First-principles data

* As2O5(100) [P2_12_12_1]/CuInTe2(001) [I-42d] junction: r2SCAN+rVV10 with HSE06 band edges valence band offset (film relative to the substrate) -3.43 eV, conduction band offset (film relative to the substrate) -0.48 eV
* CrGeTe3(0001) [R-3]/TlSe(110) [I4/mcm] junction: r2SCAN+rVV10 with HSE06 band edges valence band offset (film relative to the substrate) -0.47 eV, conduction band offset (film relative to the substrate) -0.39 eV
* Sc2S3(001) [Fddd]/C(110) [Fd-3m] junction: r2SCAN+rVV10 with HSE06 band edges (remark: this method missed its lab check) valence band offset (film relative to the substrate) 0.13 eV
* ZnSnSb2(101) [I-42d]/AgAlTe2(101) [I-42d] junction, fit 2: r2SCAN+rVV10 with HSE06 band edges (remark: this method missed its lab check) valence band offset (film relative to the substrate) 0.59 eV